crystal & symmetry & case & functional & remark & result & expt. \\
\hline
B2 PdCu & Pm-3m & - & MS-PBEl & - & density of states within about 0.4 eV of the Fermi energy 1.113 states/eV per atom & - \\
Ca2Co4Ga5Ge & P1 & far pair & PET-MAD-S 1.6 (machine-learned potential) & - & pair interaction energy (negative = attractive) -0.186 eV & - \\
WIr8 & I4/mmm & (001) face, film thickness 3.8 Å & HSE06 & - & electron work function 5.67 eV & - \\
Cu3Au-type MnNi3 & - & - & MS0 & - & density of states within about 0.4 eV of the Fermi energy 0.572 states/eV per atom; spin polarisation of the electronic states near the Fermi level -5.10 %; maximum local spin moment 3.612 Bohr magnetons & ordered moment = 3.18 μB (Cu3Au type, ordered, for Mn, 298 K, neutron diffraction) \\
Ca2Ta2O7 & Fd-3m & Co substitutional on Ca (CoCa), 1 of 8 replaced & PBEsol+SOC & - & total spin magnetic moment of the cell 2.998 Bohr magnetons; maximum local spin moment 2.504 Bohr magnetons; largest single-atom μ_orb (magnitude) 0.208 Bohr magnetons & - \\
Cd2GeAs4 & Pnma & Bi substitutional on As (BiAs) (3-fold site), 1 of 16 replaced & r²SCAN & - & unit cell dimension a 7.309 Å; cell parameter along the b axis 7.552 Å; unit cell dimension c 12.78 Å; avg. dopant–NN distance (3 neighbors) 2.701 Å; change in average atomic volume 1.560 % & - \\
W2Ru4IrPt & Amm2 & - & r²SCAN+SOC & - & density of states within about 0.4 eV of the Fermi energy 0.532 states/eV per atom; mixing energy relative to WRu2Ir and WRu2Pt in the Cmcm structure -4.039 meV per atom & - \\
AgBrCl & Cm & nanosheet, 1 layer thick & HISS & - & density of states within about 0.2 eV of the Fermi energy 0.849 states/eV per atom & - \\
La2Y4Sn3O2 & I4/mmm & - & r²SCAN & doubtful: the average over energy may be far from the value at the Fermi level itself, and can even change the other way & density of states within about 0.4 eV of the Fermi energy 0.521 states/eV per atom & - \\
TaNb2MoS8 & P-6m2 & neutral S vacancy (site 4 of 4), 48-atom cell, from the pure elements & HSE06+D3(BJ) & doubtful: it includes the strain energy of another functional's geometry & formation energy 3.44 eV & - \\
Pt4TiPd3Si2Ge2 & I4mm & - & PET-OMat-S (machine-learned potential) & - & volume 16.0 Å^3/atom & - \\
VO3 & C2/m & Cl substituting for O (site 4 of 6), 1 in 24 & B1WC & doubtful: a missing or small moment may come from starting with too little spin, or none & total spin magnetic moment of the cell 3 Bohr magnetons & - \\
wakefieldite (YVO4) & - & Ir substitutional on vanadium (Ir_{V}), x_Ir = 25% & PBEsol & - & theoretical electronic gap between occupied and empty levels 0.337 eV & - \\
Ta4PtNi & P4/mcc & - & BEEF-vdW & - & density of states within about 0.4 eV of the Fermi energy 0.904 states/eV per atom & - \\
Y2RuNiGa4 & Amm2 & - & optPBE-vdW & - & density of states within about 0.4 eV of the Fermi energy 0.628 states/eV per atom & - \\
Ag2ZnF5 & Cmcm & - & LDA & - & formation enthalpy -1.63 eV atom⁻¹ & - \\